fcc Co, (001) face, d_slab = 5.3 Å by PBE -> density of states within about 0.2 eV of the Fermi energy 1.534 states/eV per atom, degree of spin polarisation around E_F -80.05 %, largest on-site spin moment 1.903 μ_B